GGA-PBEsol run on ordered Mg0.5Zn0.5O [Cm, No. 8], at p = 12 GPa finished: cell volume per atom = 10.9 Å³/atom
PET-MAD-S 1.6 (machine-learned potential) run on BiSbTe3 [R3m], at 6 GPa finished: cell volume per atom = 29.4 Å³/atom